We ran r2SCAN+SOC on Hf$_{5}$CN$_{4}$(110) surface [I4/mmm, tetragonal] (film thickness 9.0 Å) and found that its WF is 2.18 eV.